With WC, we obtain for MgS (P63mc) (started as P63mc) (remark: doubtful: it includes the strain energy of another functional's geometry) an energy relative to the P42/mnm phase of -36.80 meV/atom. With MACE-MPA-0 (machine-learned potential), we obtain for triclinic Nb2W (P-1, triclinic) a lowest optical-branch frequency at the BZ center (negative for an imaginary mode) of 107.3 cm⁻¹.